crystal	symmetry	functional	result
Pt2Pr	#227	DFT-r2SCAN	optical dielectric constant (real part, 633 nm) -0.55; imaginary part of the relative permittivity at 633 nm 31
MnBiCa2O6	#12	r2SCAN+U	formation energy per atom -2.25 eV per atom
AlW6Ge	#200	DFT-r2SCAN	elastic shear modulus 149 GPa; Young's modulus of elasticity 379 GPa; lateral contraction ratio ν 0.27; volumetric mass density 16.3 g/cm^3; bulk modulus under hydrostatic loading 276 GPa; universal anisotropy index A^U 0.30
Ir3MgLa2P4	#115	DFT-r2SCAN	unscreened Drude plasma frequency ħω_p 4.07 eV; smallest principal value of unscreened ħω_p 2.77 eV; lowest bulk plasmon energy 17.32 eV; solar absorptance of an opaque sample 50 %; visible light transmittance of a 10 nm film 41 %; width of the photon-energy range with hyperbolic dispersion 0.00 eV
Ir5La2P3	#72	DFT-r2SCAN	first-neighbor distance r(Ir–P) 2.34 Å; first-neighbor distance r(La–Ir) 3.11 Å
SnCo3Ge2	#191	DFT-r2SCAN	incompressibility 168 GPa
OsMnAcGe2	#119	DFT-r2SCAN	net spin moment 0.56 μB/atom
PdLaCaSi2	#12	DFT-r2SCAN	interband imaginary permittivity ε″ at 0.5 eV 32; interband imaginary permittivity ε″ at 0.75 eV 25; interband imaginary permittivity ε″ at 1 eV 21; interband imaginary permittivity ε″ at 1.25 eV 18; interband imaginary permittivity ε″ at 1.5 eV 19; interband imaginary permittivity ε″ at 2 eV 13
Ag2HgSnI6	P1	r2SCAN+rVV10	theoretical energy gap 1.58 eV
Zr6Rb2O13	#12	DFT-r2SCAN	electron band mass 3.00 m_e
Fe4Cs7Te8	#9	r2SCAN+rVV10	first-neighbor distance r(Fe–Te) 2.49 Å; first-neighbor distance r(Fe–Fe) 2.59 Å; first-neighbor distance r(Cs–Te) 3.69 Å
NiCs4P2S8	#2	r2SCAN+SOC	VB spin splitting 0.00 meV; k-linear spin-splitting coefficient of the valence band 0.00 eV Å; energy separation of the spin-split conduction bands 0.00 meV; spin-splitting coefficient α for conduction electrons 0.00 eV Å